At the GGA-PBEsol level, As4Ga2SnZn (I-42m, tetragonal) (remark: without LO-TO splitting) shows a highest-frequency Γ mode without LO–TO splitting of 253 1/cm.

At the GGA-PBEsol level, Cu3Pt (Pm-3m, cubic) (+3% uniaxial deformation along [110], cell otherwise fixed) (remark: without LO-TO splitting) shows a highest-frequency Γ mode without LO–TO splitting of 228 1/cm.

According to r²SCAN, MoGe (Pm-3m) (on the lattice of MoSi) (remark: without LO-TO splitting) has a highest-frequency Γ mode without LO–TO splitting of 237 1/cm.

According to r²SCAN, Ga3Al2N4P (Cm) (+2% biaxial strain in the (010) plane) (remark: without LO-TO splitting) has a highest-frequency Γ mode without LO–TO splitting of 665 1/cm.

At the SevenNet-0 (machine-learned potential) level, AuAgIn2 (Pm) (remark: without LO-TO splitting) shows a highest-frequency Γ mode without LO–TO splitting of 123 1/cm.

According to HSE, CuGeHf (P6_3mc, hexagonal) (with the lattice vectors of HfCuSn) (remark: without LO-TO splitting) has a highest-frequency Γ mode without LO–TO splitting of 170 1/cm.

According to r2SCAN+rVV10, Mo4STe7 (P3m1, trigonal) (uniaxial [0001] strain of -3%) (remark: without LO-TO splitting) has a highest-frequency Γ mode without LO–TO splitting of 374 1/cm.

At the GGA-PBEsol level, Cu2HgSeSiTe3 (Cm, monoclinic) (-3.6% uniaxial deformation along [100], cell otherwise fixed) (remark: without LO-TO splitting) shows a highest-frequency Γ mode without LO–TO splitting of 385 1/cm.

At the r²SCAN level, Al3AsGaSb3 (P3m1, trigonal) (+2.4% uniaxial deformation along [0001], cell otherwise fixed) (remark: without LO-TO splitting) shows a highest-frequency Γ mode without LO–TO splitting of 338 1/cm.

At the HSE level, In4LuSc3 (I4/mmm, tetragonal) (remark: without LO-TO splitting) shows a highest-frequency Γ mode without LO–TO splitting of 237 1/cm.

At the PBEsol+SOC level, CdMg3Te4 (P-4m2, tetragonal) (remark: without LO-TO splitting) shows a highest-frequency Γ mode without LO–TO splitting of 277 1/cm.

According to PET-OMat-S (machine-learned potential), Al2AsIn2PSb2 (Fmm2, orthorhombic) (uniaxial [100] strain of +2%) (remark: without LO-TO splitting) has a highest-frequency Γ mode without LO–TO splitting of 335 1/cm.

At the HSE level, Ti2IrSi2 (Immm) (remark: without LO-TO splitting) shows a highest-frequency Γ mode without LO–TO splitting of 521 1/cm.

According to LDA, AlB2-type ScZn2 (-1% (0001) biaxial strain) (remark: without LO-TO splitting) has a highest-frequency Γ mode without LO–TO splitting of 268 1/cm.

At the r²SCAN level, orthorhombic beryllium silicon nitride (Pna2_1, orthorhombic) (under 10 GPa) (remark: without LO-TO splitting) shows a highest-frequency Γ mode without LO–TO splitting of 987 1/cm.

At the r²SCAN level, Ge3N8SiSn2 (R3m, rhombohedral) (uniaxial [0001] strain of -0.75%) (remark: without LO-TO splitting) shows a highest-frequency Γ mode without LO–TO splitting of 911 1/cm.

According to PET-OMat-S (machine-learned potential), Ca4IrLa4Ru (I4/mmm, tetragonal) (+1% biaxial strain in (001), no Poisson relaxation) (remark: without LO-TO splitting) has a highest-frequency Γ mode without LO–TO splitting of 214 1/cm.

At the HSE06+D3 level, oxygen (O) (Cmcm, orthorhombic) (under 1.5 GPa) (remark: without LO-TO splitting) shows a highest-frequency Γ mode without LO–TO splitting of 1724 1/cm.

According to N12, H6Li2MgZn (R3, rhombohedral) (under 3 GPa) (remark: without LO-TO splitting) has a highest-frequency Γ mode without LO–TO splitting of 1517 1/cm.

At the r²SCAN level, PbSe2 (I4/mcm) (at 1 GPa) (remark: doubtful: the k-mesh, or the interpolation on it, may be too coarse; without LO-TO splitting) shows a highest-frequency Γ mode without LO–TO splitting of 270 1/cm.

At the r²SCAN level, Cu3Au-type HfIr3 (under 2 GPa) (remark: without LO-TO splitting) shows a highest-frequency Γ mode without LO–TO splitting of 178 1/cm.

At the GGA-PBEsol level, CaLaSi2 (Amm2, orthorhombic) (remark: without LO-TO splitting) shows a highest-frequency Γ mode without LO–TO splitting of 349 1/cm.

According to r²SCAN, KIF2 (P63/mmc) (-1.5% biaxial strain in the (10-10) plane) (remark: without LO-TO splitting) has a highest-frequency Γ mode without LO–TO splitting of 472 1/cm.

According to r²SCAN, Be2ZnCdTe4 (Pc) (remark: without LO-TO splitting) has a highest-frequency Γ mode without LO–TO splitting of 453 1/cm.